[B3LYP-D4/C-PCM] second intermediate in the aqueous cleavage of the Si-N bond of Si(NH2)2F-NHSiH3 (a cluster model of silicon nitride) by water, 4 further explicit waters, in pure water, associative path; at this point: adduct: Si–N_LG distance (LG: leaving group) = 1.722 Å, new-bond length d(Si–O) = 1.882 Å, ∠(new bond, bond to LG) = 90 degrees
[B3LYP-D4/C-PCM] intermediate in the aqueous cleavage of the Si-N bond of Si(OH)3-N(SiH3)2 (a cluster model of silicon nitride) by water (helped by HF), 3 further explicit waters, etchant at 1 mol/L, associative path; at this point: adduct: Si–N_LG distance (LG: leaving group) = 2.010 Å
[B3LYP-D4/C-PCM] the first transition state in the aqueous cleavage of the Si-N bond of Si(OH)3-N(SiH3)2 (a cluster model of silicon nitride) by HF with acetic acid, 3 further explicit waters, etchant at 1 mol/L, its parts already together, associative path; at this point: Si-F forms: Si–N_LG distance (LG: leaving group) = 1.719 Å, abs(ν_imag) = 127 cm-1, length of the partially formed Si-F bond = 2.281 Å, entering group–reaction centre–leaving group angle = 81 degrees
[B3LYP-D4/C-PCM] fourth intermediate in the aqueous cleavage of the Si-N bond of Si(NHSiH3)(NH2)2-NH2 (a cluster model of silicon nitride) by HF with H3O⁺, 3 further explicit waters, etchant at 1 mol/L, its parts already together, associative path; at this point: adduct: Si–N_LG distance (LG: leaving group) = 1.958 Å
[B3LYP-D4/C-PCM] the seventh transition state in the aqueous cleavage of the Si-N bond of SiH(NH2)2-NHSiH3 (a cluster model of hydrogen-rich nitride or polysilazane) by water (helped by H3PO4), 3 further explicit waters, etchant at 1 mol/L, associative path; at this point: H transfer: Si–N_LG distance (LG: leaving group) = 1.985 Å, abs(ν_imag) = 990 cm-1
[B3LYP-D4/C-PCM] transition state 2 of the aqueous Si(NH2)3-N(SiH3)2 + NH3 reaction (Si-N cleavage, silicon nitride cluster model), 3 further explicit waters, etchant at 1 mol/L, associative path; at this point: Si-N forms: Si–N_LG distance (LG: leaving group) = 1.812 Å, abs(ν_imag) = 124 cm-1, length of the partially formed Si-N bond = 2.547 Å, entering group–reaction centre–leaving group angle = 170 degrees
[B3LYP-D4/C-PCM] first intermediate in the aqueous cleavage of the Si-N bond of Si(NHSiH3)(OSiH3)(OH)-NHSiH3 (a cluster model of silicon oxynitride) by water, 3 further explicit waters, in pure water, associative path; at this point: adduct: Si–N_LG distance (LG: leaving group) = 1.792 Å
[B3LYP-D4/C-PCM] second transition state in the aqueous cleavage of the Si-N bond of Si(NH2)3-NH2 (a cluster model of silicon nitride) by HF with H3O⁺, 3 further explicit waters, etchant at 1 mol/L, its parts already together, associative path; at this point: H transfer: Si–N_LG distance (LG: leaving group) = 1.878 Å, abs(ν_imag) = 392 cm-1
[B3LYP-D4/C-PCM] second intermediate in the aqueous cleavage of the Si-N bond of SiF3-N(SiH3)2 (a cluster model of silicon nitride) by F⁻ with NH4⁺, 3 further explicit waters, etchant at 1 mol/L, its parts already together, associative path; at this point: adduct: Si–N_LG distance (LG: leaving group) = 1.813 Å, new-bond length d(Si–O) = 1.948 Å, ∠(new bond, bond to LG) = 88 degrees
[ωB97X-D3(BJ)] gaseous Si(NMe2)(OEt)⁺, doublet, cation of: (dimethylamido)(ethoxo)silicon: Si–N separation = 1.645 Å, Si–O separation = 1.578 Å, nitrogen–silicon–oxygen angle = 118 degrees
[B3LYP-D4/C-PCM] the first intermediate in the aqueous cleavage of the Si-N bond of Si(NH2)3-NHSi(CH3)3 (a cluster model of SiCN) by OH⁻, 3 further explicit waters, etchant at 1 mol/L, associative path; at this point: adduct: Si–N_LG distance (LG: leaving group) = 1.776 Å, new-bond length d(Si–O) = 1.807 Å, ∠(new bond, bond to LG) = 92 degrees
[ωB97X-D3(BJ)] gas-phase protolysis SiH3N(CH3)2 + N2H4 → SiH2(N(CH3)2)(NHNH2) + H2: newly formed Si–N bond distance in product 1 = 1.71 Å, Mayer bond order of the new Si-N bond in the first product = 1.22, Si Hirshfeld charge (first product) = 0.38 e, d(H–H) of the new bond in the second product = 0.76 Å, Mayer BO (new H-H bond, product 2) = 1.00
[B3LYP-D4/C-PCM] the third transition state in the aqueous cleavage of the Si-N bond of SiF3-N(SiH3)2 (a cluster model of silicon nitride) by HF2⁻ with NH4⁺, 3 further explicit waters, etchant at 1 mol/L, its parts already together, associative path; at this point: 2 H transfers: Si–N_LG distance (LG: leaving group) = 1.874 Å, abs(ν_imag) = 471 cm-1
[B3LYP-D4/C-PCM] fourth transition state in the aqueous cleavage of the Si-N bond of Si(NH2)2F-N(SiH3)2 (a cluster model of silicon nitride) by acid hydrolysis with H3O⁺, 3 further explicit waters, etchant at 1 mol/L, associative path; at this point: Si-O forms: Si–N_LG distance (LG: leaving group) = 1.744 Å, abs(ν_imag) = 43 cm-1, length of the partially formed Si-O bond = 2.777 Å, entering group–reaction centre–leaving group angle = 174 degrees
[B3LYP-D4/C-PCM] first transition state in the aqueous cleavage of the Si-N bond of SiF3-N(SiH3)2 (a cluster model of silicon nitride) by water (helped by NH4⁺), 3 further explicit waters, etchant at 1 mol/L, associative path; at this point: Si-O forms: Si–N_LG distance (LG: leaving group) = 1.692 Å, abs(ν_imag) = 122 cm-1, length of the partially formed Si-O bond = 2.311 Å, entering group–reaction centre–leaving group angle = 88 degrees
[ωB97X-D3(BJ)] first-order saddle point on the gas-phase potential energy surface for C6H5NH2 + SiCl(OSiH3)3 → HCl + Si(OSiH3)3(NHC6H5), singlet path, step 2 of 2; second reactant: a molecular model of a chloride; surface modeled: silica: separation of the silicon and nitrogen atoms between which the reaction forms a bond = 1.78 Å, Si-N Mayer bond order (bond formed by the reaction) = 0.97